Simulation summary

Task: estimate the r2SCAN with semicore states result for an In atom (bonded to 5 O at 2.06 to 2.23 Å) in non-crystalline In-Ga oxide of metal composition In:Ga = 3:1 (defect-free, melt-quenched sample 6) (remark: such values missed their lab check, which had only other elements; a learned potential made the glass).
Answer: ¹¹⁵In quadrupolar coupling constant C_Q -273 MHz

Q: What does B3LYP-D4/C-PCM with 12 explicit outer waters give for [TiCl3(OH)(H2O)2]- in aqueous media (doublet state, octahedral geometry)?
A: The mean length of the Ti–Cl bonds is 2.515 Å, the mean Ti–OH bond distance is 1.853 Å, the mean titanium–oxygen distance for inner-sphere water ligands is 2.167 Å, the count of donated hydrogen bonds to outer-sphere water is 5 and the total number of HBs accepted from the outer solvating waters is 9.

Task: estimate the HSE06 result for the Hf–H complex (Hf_Al–H_i) in theta-Al2O3 (charge +1, spin 1/2, on the Al site with 6 O at a mean 1.93 Å, about Cs symmetry, nucleus: Hf with 6 O at 2.02 to 2.22 Å and 1 H at 2.48 Å, part of the defect, 2.48 Å from the atom with the most spin) (remark: hardly checked against measurements for such a metal; this charge is never the stable one; the orbital term is left out, and may be large; the isotropic part lacks core polarization).
Answer: ¹⁷⁷Hf Fermi contact hyperfine interaction 124 MHz and axial part (A∥ − A_iso)/2 of the ¹⁷⁷Hf hyperfine tensor 7.47 MHz

Q: What does HSE06 ΔSCF on r2SCAN+rVV10 geometries give for a C atom (bonded to 2 O, and to O and Zr of the surface) of intact adsorbed CO2 on hydroxylated monoclinic ZrO2(-111), with 4.5 bridging OH per nm² (coverage 0.75 per nm²) (remark: not checked against measurements; a bond of the surface opens; less sure, as electrons probably drifted into a level that the hole pulls down)?
A: The XPS chemical shift of C 1s vs. C bonded to 2 O in CO2(g) is -3.20 eV.